Computed values

When a substrate-free film of 8 cation planes cut parallel to (100) from a halite-type MgO crystal (Fm-3m) (2×2 cell, with 1 × (O replaced by 2 Cl) on each face per 35 Å² cell) is calculated with r2SCAN+rVV10 (remark: not checked against measurements), the mean bond length of Cl bound to 2 cations (at the surface) is 2.48 Å, the mean Bader charge of Cl bound to 2 cations (at the surface) is -0.85 e, the mean bond length of Cl bound to 4 cations (at the surface) is 2.48 Å, the mean Bader charge of Cl bound to 4 cations (at the surface) is -0.87 e, the mean bond length of O bound to 5 cations (at the surface) is 2.06 Å and the mean Bader charge of O bound to 5 cations (at the surface) is -1.65 e.
We ran r2SCAN+rVV10 on a slab model of the monoclinic Hf0.5Zr0.5O2 (-111) surface (P21/c, free-standing, 5 cation layers) (Hf and Zr in alternate planes, with 1 × (O replaced by 2 Cl) on each face per 44 Å² cell) (remark: not checked against measurements) and found that its mean bond length of Cl bound to 2 cations (at the face with the higher vacuum level) is 2.65 Å, its mean Bader charge of Cl bound to 2 cations (at the face with the higher vacuum level) is -0.68 e, its mean bond length of O bound to 3 cations (at the face with the higher vacuum level) is 2.11 Å, its mean Bader charge of O bound to 3 cations (at the face with the higher vacuum level) is -1.30 e, its mean bond length of O bound to 4 cations (at the face with the higher vacuum level) is 2.18 Å and its mean Bader charge of O bound to 4 cations (at the face with the higher vacuum level) is -1.34 e.
When a free-standing (111) film of 5 cation layers cut from polar orthorhombic (Pca21) ZrO2 (polar axis c, with 1 × (O replaced by 2 Cl) on each face per 46 Å² cell) is calculated with r2SCAN+rVV10 (remark: not checked against measurements; it may have no barrier to the lower form; only metastable), the mean bond length of Cl bound to 2 cations (at the polarization's positive face) is 2.72 Å, the mean Bader charge of Cl bound to 2 cations (at the polarization's positive face) is -0.70 e, the mean bond length of Cl bound to 3 cations (at the polarization's positive face) is 2.76 Å, the mean Bader charge of Cl bound to 3 cations (at the polarization's positive face) is -0.72 e, the mean bond length of O bound to 2 cations (at the polarization's positive face) is 1.99 Å and the mean Bader charge of O bound to 2 cations (at the polarization's positive face) is -1.24 e.